Calculated properties

Crystal  Space group  System  Method  Remark  Result  measured
Si(100)-(2×1), with one H on each dimer atom  -  etch step H2O2(g) → H2O (near the surface, with no covalent bond to it) + O (on its neighbour Si and the site's own Si), with the surface's Si-Si (the named bond) parted (the first reaction of H2O2 near the Si-Si back bond of (*Si)2(*SiH)SiF), 1.18 nm² cell  r²SCAN+rVV10  this method missed its lab check on barriers; another bond may react more easily  activation barrier (from the adsorbed state) 0.60 eV; transition-state energy (relative to the separated reactants) 0.19 eV; reverse barrier 5.53 eV; overall barrier (largest rise from any state to a later one) 0.60 eV  -
the reaction CH2C(CH)OH* → CH2C(CH)O* + H* on Rh(111)  -  -  rev-vdW-DF2  this method missed its lab check  activation barrier from the adsorbed reactant 0.85 eV  -
the gas-phase reaction Sb(iBu)3 → Sb(iBu)2 + iBu  -  -  a collision-limit estimate on CCSD(T)//PBE0-D3(BJ)  not checked against measurements  log10 of an upper bound on the high-pressure rate constant in s⁻¹ (200 °C) -5.9; log10 of an upper bound on the high-pressure rate constant in s⁻¹ (300 °C) -1.2; log10 of an upper bound on the high-pressure rate constant in s⁻¹ (400 °C) 2.1  -
Si dangling bond with mixed Ge/O/Si backbonding near the interface of a HfO$_{2}$/SiO$_{2}$ stack on Si$_{0.75}$Ge$_{0.25}$(001) pseudomorphic to Si  -  0.6 Å into the Si0.75Ge0.25 from interface 1, the upper (001) face of Si0.75Ge0.25 against SiO2, total charge 0, reaction: Si-F + H2O → Si-OH + HF  HISS  one path at one site in one model; the molecule starts bonded to another atom; not checked against measurements  energy of the initial state relative to the neutral passivated site alone and H2O in the gas -1.59 eV  -
Cu(dmap) adsorbed on Al-terminated θ-CuAl2(001)  -  dmap: 1-dimethylamino-2-propoxide  rev-vdW-DF2  -  shortest bond from adsorbate Cu to surface Cu 2.33 Å; shortest bond from adsorbate Cu to surface Al 2.54 Å; shortest bond from adsorbate O to surface Al 1.88 Å; longest C-C bond length within the adsorbate 1.53 Å; C-O bond length within the adsorbate 1.45 Å; Cu-N bond length within the adsorbate 2.04 Å  -
free-standing (010) slab of antipolar orthorhombic (Pbca) HfO$_{2}$ with 4 cation layers  -  indices based on a 10.0 × 5.2 × 5.0 Å unit cell, bare surfaces  r²SCAN+rVV10  not checked against measurements; it may have no barrier to the lower form; only metastable  spacing between cation layers 1 and 2 (counted from the surface, mean of both faces) 2.489 Å; spacing between cation layers 2 and 3 (counted from the surface, mean of both faces) 2.639 Å  -
clean Mo(110)  -  C atom (bonded to 2 H and 2 C) of intact adsorbed (2,4-dimethylpentadienyl)(ethylcyclopentadienyl)ruthenium, surface concentration Γ = 0.89 nm⁻²  PBEsol ΔSCF on r²SCAN+rVV10 geometries  its lab check passed, but had no case like this; partly dissociated, with a bond stretched by over 18%; the hole is probably overscreened in this small cell; a charge-transfer final state, so the main line may lie higher  core-level C 1s binding energy (from the Fermi level, calibrated to one measured line) 285.74 eV  -
Cl-covered Si(001)-2×1  -  reaction SiH4(g) + Cl* → SiH3* + HCl(g) (exchange with a surface group; the two bonds swap partners) at a surface Ge atom next to Ge, 2.36 nm² surface cell  ωB97M-V//r²SCAN+rVV10  not checked against measurements; other bonds change too  activation barrier (from the adsorbed state) 1.70 eV; transition-state energy (relative to the separated reactants) 1.54 eV; reverse barrier (from the adsorbed products) 1.32 eV  -
transition state of the gas-phase ligand exchange MoO2Br2 + SiH3N(CH3)2 → MoO2(N(CH3)2)Br + SiH3Br  -  on the S = 0 spin surface  ωB97X-D3(BJ)  -  Si-Br distance (forming bond) 2.29 Å; Si-Br Mayer bond order (forming bond) 0.90  -
wurtzite AlN with Sc on 41.7% of the cation sites  -  (0001) film at -1% biaxial strain, one quasi-random Al28Sc20N48 cell, uniform polarization reversal through the layered hexagonal structure  r²SCAN  not checked against measurements  switching barrier 254.7 meV per formula unit; energy of the reversed state relative to the start, with the dopants left in place -2.6 meV per formula unit  -
low quartz (SiO$_{2}$)  -  $\mathrm{P_{Si}}$-$\mathrm{P_{Si}}$ pair, charge +1, spin 1/2, about C1 symmetry, nucleus: P with 4 O at 1.56 to 1.93 Å, part of the defect and with the most spin  r²SCAN on HSE06 geometries  this charge is never the stable one  net spin on the atom (in its Voronoi cell) 0.537 electrons  -
one Cu atom on free-standing pristine monolayer 1H-WSe2, at 6% biaxial tension  -  where it lands  r²SCAN+rVV10  -  Bader charge of Cu 0.44 e; shortest Cu-Se distance 2.35 Å; shortest Cu-W distance 2.63 Å  -
gaseous SiOCl(OH)⁻  -  doublet, anion of: chloro(hydroxo)oxosilicon  ωB97X-D3(BJ)  -  shortest Si-O distance (center to ligand) 1.553 Å; longest Si-O distance (center to ligand) 1.695 Å; Si-Cl distance 2.181 Å; smallest Cl-Si-O angle 101 degrees; largest Cl-Si-O angle 116 degrees; O-Si-O angle 115 degrees  -
defect complex of Ge_In and H near the interface of amorphous Al$_{2}$O$_{3}$ on amorphous In$_{3}$GaZn$_{2}$O$_{8}$  -  2.3 Å into the a-In$_{3}$GaZn$_{2}$O$_{8}$ from interface 1  r²SCAN  one site in one model; this method missed its lab check  O-H bond length (charge state +2) 0.972 Å; harmonic O-H stretch wavenumber (charge state +2) 3650 cm-1; anharmonic O-H stretch wavenumber (charge state +2) 3466 cm-1; harmonic O-D stretch wavenumber (charge state +2) 2657 cm-1; anharmonic O-D stretch wavenumber (charge state +2) 2559 cm-1  -
H interstitial in an amorphous Ga-Zn mixed oxide (Ga:Zn = 2:1 by moles of metal)  -  number of atoms: 168, sample index: 7, Fermi level: CBM, reference: ½H$_{2}$  HSE  a learned potential made the glass; the activation energy is too high, to judge by measurements  lowest formation energy plus long-range migration barrier (charge +1) 0.93 eV  -
AlSb  F-43m  -  GGA-PBEsol  -  lattice constant a 6.169 Å  a = 6.136 Å (zincblende, 298 K)
a 2-atom Al cluster on Ir(111)  -  lowest form found, unreacted with the surface  RPBE  the same calculation in r2SCAN+rVV10 missed its lab check  binding energy per atom against isolated adatoms (positive if bound) 0.04 eV; energy to detach one atom as an isolated adatom 0.08 eV; energy per atom relative to the bulk metal -0.82 eV; binding energy per atom against free atoms (positive if bound) 3.98 eV  -
amorphous mixed oxide of indium, gallium and zinc in the atomic proportions 1:1:2  -  O atom (neighbours Ga at 1.84 Å (which has 4 O), Ga at 1.88 Å (4 O), Zn at 2.06 Å (4 O), Zn at 2.44 Å (4 O)), pristine, quenched model 5  r²SCAN ΔSCF  not checked against measurements; a learned potential made the glass  core-level O 1s binding-energy shift (relative to its element's mean in the defect-free film) 0.81 eV  -
reaction cyclo[CH2CH2CH2CH2CH2CH2]* → cyclo[CH2CH2CH2CH2CH2CH]* + H* on Si-terminated hexagonal MoSi2(10-11)  -  -  harmonic transition-state theory on RPBE//rev-vdW-DF2  the reactant is unbound in this method, so this means little  log10 of the forward rate constant in s⁻¹ (200 °C) -5.8; log10 of the forward rate constant in s⁻¹ (300 °C) -2.7; log10 of the forward rate constant in s⁻¹ (400 °C) -0.5  -
a-Si$_{3}$N$_{4}$ (4.3 NH$_{2}$/nm², 4.3 NH/nm²) after the reaction N-H* + MoOF$_{4}$ → N-MoOF$_{3}$* + HF  -  reaction MoOF3* + H2 → MoHOF2* + HF, 1.16 nm² supercell, gas pressure 10 Pa  transition-state theory on r²SCAN+rVV10  not checked against measurements; its edge-sharing tetrahedra may be unusually reactive; one patch of a glass that a learned potential made; the slab has a lower form; with estimated vibrations  Arrhenius activation energy of desorption of the gaseous product (250 °C) 0.51 eV; log10 of the prefactor of desorption of the gaseous product in s⁻¹ (250 °C) 16.1; log10 of the rate constant of desorption of the gaseous product in s⁻¹ (250 °C) 11.2  -
monoclinic gallium sesquioxide  -  Tc incorporated on the Ga sublattice, at the Ga site with 6 O neighbors (average distance 2.00 Å), spin moment 2 μB in the +2 charge state and 3 μB in the +1 charge state  HSE  such values missed their lab check  emission width at 0 K (electron capture at charge +2) 0.56 eV  -
rhombohedral ZnInGaO$_{4}$ (zinc indium gallium oxide)  R3m, no. 160  point defect $\mathrm{Mg_{Zn}}$, ordered supercell, charge state 0, isotropic average  HSE06 (partly with r²SCAN force constants) + T-matrix and Boltzmann transport  the same calculation in r2SCAN missed its lab check; the real, disordered material conducts heat much less well  lattice thermal conductivity at 300 K (1e17 defects/cm³) 25.4 W/(m K); lattice thermal conductivity at 300 K (1e18 defects/cm³) 25.4 W/(m K); lattice thermal conductivity at 300 K (1e19 defects/cm³) 25.2 W/(m K); lattice thermal conductivity at 300 K (1e20 defects/cm³) 24.0 W/(m K); lattice thermal conductivity at 300 K (1e21 defects/cm³) 19.0 W/(m K)  -
dissociative electron ionisation of an isolated WCl$_{5}$(NCO) molecule giving neutral WCl$_{4}$(NCO), Cl⁺ and 2 outgoing electrons  -  -  PBE0-D3(BJ)//ωB97X-D3(BJ)  not checked against measurements  thermochemical threshold energy at 0 K 15.27 eV  -
gaseous SbHF⁻  -  singlet, anion of: fluorohydridoantimony  ωB97X-D3(BJ)  -  harmonic wavenumber (mode 1 of 3 in ascending order) 492 cm-1; harmonic wavenumber (mode 2 of 3 in ascending order) 635 cm-1; harmonic wavenumber (mode 3 of 3 in ascending order) 1865 cm-1  -